First-principles data

With r2SCAN, we obtain for CsCl-type TcTi (110) a work function of 4.5 eV.
With r2SCAN, we obtain for Nb₂O₃ (310) (space group No. 15) a work function of 3.8 eV.
With r2SCAN, we obtain for the (100) surface of DyPt2Si2 (space group P4/nmm) a work function of 4.3 eV.
Calculations on the (101) surface of ZrFe3Ge2 (space group P21/m) with r2SCAN yield a work function of 4.1 eV.
With r2SCAN, we obtain for In₅Cu₂Zr₄ (10-1) (space group No. 10) a work function of 4.5 eV.
With r2SCAN, we obtain for AlCo₄Fe₃ (112) (space group No. 123) a work function of 4.9 eV.
Calculations on ZnCd₂Ba₆ (010) (space group No. 69) with r2SCAN yield a work function of 2.5 eV.
Calculations on V₂P (101) (space group No. 62) with r2SCAN yield a work function of 4.2 eV.
Calculations on Ir₅Mn (001) (space group No. 10) with r²SCAN+rVV10 yield a work function of 5.4 eV.
Calculations on Bi₂RhSr (010) (space group No. 63) with r²SCAN+rVV10 yield a work function of 2.8 eV.
Calculations on GaCaP (011) (space group No. 62) with r2SCAN yield a work function of 2.7 eV.
With PBEsol, we obtain for Zr₃O (10-10) (space group No. 167) a work function of 3.1 eV.
With r2SCAN, we obtain for PtCoSc₄ (310) (space group No. 97) a work function of 3.3 eV.
With r2SCAN, we obtain for CuYSi₂ (001) (space group No. 63) a work function of 4.0 eV.
Calculations on Ir₃MoHf₄ (103) (space group No. 139) with r2SCAN yield a work function of 3.6 eV.
With r2SCAN, we obtain for Sn₃Fe₂Mn (010) (space group No. 65) a work function of 4.4 eV.
With r²SCAN+rVV10, we obtain for SnNi₂Mg₂ (0001) (space group No. 164) (spin polarisation off) a work function of 3.3 eV.
With r2SCAN, we obtain for MgSr₂Ge₂N₂ (011) (space group No. 11) a work function of 3.0 eV.
With r2SCAN, we obtain for Ni₃Ti₂P₃ (103) (space group No. 62) (spin polarisation off) a work function of 4.2 eV.
Calculations on W₃B₂ (101) (space group No. 65) with r2SCAN yield a work function of 5.0 eV.
Calculations on AgCa₂Si₃ (010) (space group No. 69) with r2SCAN yield a work function of 2.0 eV.
With r²SCAN+rVV10, we obtain for the (012) surface of BiSb2Se4 (space group Cmcm) a work function of 4.2 eV.
Calculations on the (001) surface of Ta2Pd (space group Fmmm) with r2SCAN yield a work function of 4.2 eV.
With r2SCAN, we obtain for the (001) surface of MnFe4Ga (space group P-1) a work function of 3.8 eV.